Simulation summary

HSE06 (partly with r2SCAN force constants) + T-matrix and Boltzmann transport predicts that substitutional palladium on the carbon site (Pd(C)) in 4H-silicon carbide (4H, hexagonal carbon site, +2 charge state, defect density 1e20 cm⁻³, electron-phonon scattering neglected, relaxation time approximation at 300 K) (remark: the same calculation in r2SCAN missed its lab check on dopants that give free carriers; the defect's scattering is probably a little low; from a small supercell, whose images affect the defect strongly) has a phonon frequency at 50% cumulative lattice thermal conductivity of 5.0 THz and a phonon MFP at 50% thermal conductivity accumulation of 320 nm.

PBEsol (partly with r2SCAN force constants) + T-matrix and Boltzmann transport gives manganese in an interstitial position (Mnᵢ) in diamond (carbon) (+1 charge state, 1 × 10²⁰ defects per cm³, at 300 K within the relaxation time approximation, excluding scattering by free carriers) (remark: the same calculation in r2SCAN missed its lab check on dopants that give free carriers; from a small supercell, whose images affect the defect strongly; rough, as a distortion around the defect is nearly unstable) a phonon frequency at 50% cumulative lattice thermal conductivity of 3.7 THz and a phonon MFP at 50% thermal conductivity accumulation of 360 nm.

r2SCAN + T-matrix and Boltzmann transport gives carbon in an interstitial position (Cᵢ) in c-boron nitride (charge state +1, 1 unpaired electron, free-carrier scattering neglected, defect concentration 1 × 10²⁰ cm⁻³, T = 300 K, RTA) (remark: this method missed its lab check on dopants that give free carriers; the defect's scattering is probably a little low; leaves out scattering by the defect's spin or reorientation) a phonon frequency at 50% cumulative lattice thermal conductivity of 6.3 THz and a phonon MFP at 50% thermal conductivity accumulation of 460 nm.